DFT results

SrZn<sub>3</sub>(100) (Pmmn, #59), 8.6 Å thick film by HSE06 (remark: doubtful: it includes the strain energy of another functional's geometry) -> surface formation energy 0.78 J/m2
InAl<sub>3</sub>P<sub>3</sub>Sb(11-20) (R3m, #160), 6.1 Å thick film by r²SCAN+D3(BJ) (remark: doubtful: it includes the strain energy of another functional's geometry) -> surface formation energy 0.93 J/m2
Sc<sub>2</sub>ZnN(001) (Cmcm, #63), 6.6 Å thick film by PET-OMat-S (machine-learned potential) -> surface formation energy 1.17 J/m2
Ni3Sb (I4/mmm), (100) surface, 5.5 Å film by PET-OMat-S (machine-learned potential) -> surface formation energy 1.61 J/m2
RbBi<sub>2</sub>Br<sub>7</sub>(010) (P-1, #2), 9.1 Å thick film by LDA (remark: doubtful: it includes the strain energy of another functional's geometry) -> surface formation energy 0.17 J/m2
Pd<sub>4</sub>Au<sub>5</sub>(001) (Immm, #71), 11.9 Å thick film by r2SCAN -> surface formation energy 1.65 J/m2
Ga<sub>4</sub>BP<sub>5</sub>(11-20) (R3m, #160), 3.7 Å thick film by rMS-RPBEl (remark: doubtful: it includes the strain energy of another functional's geometry) -> surface formation energy 0.39 J/m2
TaAu5 (P-62m), (10-10) surface, 8.5 Å film by HSE12s (remark: doubtful: it includes the strain energy of another functional's geometry) -> surface formation energy 1.39 J/m2
orthorhombic PbCl<sub>2</sub>(100), 7.7 Å thick film by PET-MAD-S 1.6 (machine-learned potential) -> surface formation energy 0.19 J/m2
Sr<sub>2</sub>Au<sub>2</sub>Bi(110) (Cmmm, #65), 13.5 Å thick film by PET-OMat-S (machine-learned potential) -> surface formation energy 0.62 J/m2
Hf<sub>3</sub>Se<sub>4</sub>(110) (C2/m, #12), 13.7 Å thick film by r2SCAN -> surface formation energy 0.81 J/m2
ZrVGe(001) (I4/mmm, #139), 21.6 Å thick film by r2SCAN -> surface formation energy 1.78 J/m2
Ba<sub>4</sub>CuZn(110) (P4/mmm, #123), 11.3 Å thick film by PET-OMat-S (machine-learned potential) -> surface formation energy 0.26 J/m2
SrCaAg3 (Cmcm), (010) surface, 13.9 Å film by r2SCAN -> surface formation energy 0.56 J/m2
MgZn2O3 (Cc), (010) surface, 14.5 Å film by PBEsol -> surface formation energy 1.22 J/m2
Zn<sub>4</sub>SSe<sub>2</sub>Te(11-20) (R3m, #160), 4.0 Å thick film by PBEsol -> surface formation energy 0.29 J/m2